Calculated properties

formula	system	method	remark	mean number of bonds to the surface [per molecule]	mean bond length from the molecule's Si to the surface's O [Å]
4H-polytype SiC(0001) with every topmost Si atom bearing one OH	ordered monolayer of the silanetriol C12H12O3Si (O-H* + R-Si(OH)3 → O-Si(OH)2R* + H2O, R = biphenyl-4-yl), Γ = 4.88 molecules nm⁻², 2/cell	rev-vdW-DF2	on the hexagonally stacked one of this polytype's two terraces; the silanes aren't cross-linked; a packing that reacted further is lower, so the layer may not last	1	1.67